With r2SCAN, we obtain for the Si(110)/Rh2Si interface, with interfacial Sr an interface energy of -0.17 J/m².
With r2SCAN, we obtain for the SiGe(001)/CoSi2 interface an interface energy of 1.30 J/m².
With r2SCAN, we obtain for the AlGaN2(10-10)/ZrNi2Si2 interface an interface energy of 1.72 J/m².
With r2SCAN, we obtain for the InAlP2(001)/Ni2Si interface an interface energy of 1.33 J/m².
With r2SCAN, we obtain for the β-Ga2O3(100)/TiNi interface an interface energy of -3.02 J/m².
Calculations on the Si(110)/Sc3Si5 interface, with interfacial Zr with r2SCAN yield an interface energy of 0.15 J/m².
Calculations on NbNi3 on β-Ga2O3(100) with r2SCAN yield an interface energy of -0.13 J/m².
Calculations on the AlGaN2(0001)/Zr3Ir interface with r2SCAN yield an interface energy of -1.11 J/m².
With r2SCAN, we obtain for the AlGaN2(10-10)/LaTe interface an interface energy of 0.87 J/m².
Calculations on the Si(110)/Zr2Si interface, with interfacial Er with r2SCAN yield an interface energy of 0.24 J/m².
Calculations on the diamond(111)/YPt3 interface with r2SCAN yield an interface energy of 3.52 J/m².
Calculations on the AlGaN2(10-10)/α-FeSi2 interface with r2SCAN yield an interface energy of 2.00 J/m².
Calculations on TaNi2Ga on AlGaN2(0001) with r2SCAN yield an interface energy of 1.61 J/m².
Calculations on the α-Ga2O3(11-20)/Nb3Te interface with r2SCAN yield an interface energy of -1.82 J/m².
With r2SCAN, we obtain for the AlSb(110)/Pd interface an interface energy of -3.13 J/m².
Calculations on the AlGaN2(000-1)/CaSi interface with r2SCAN yield an interface energy of 0.85 J/m².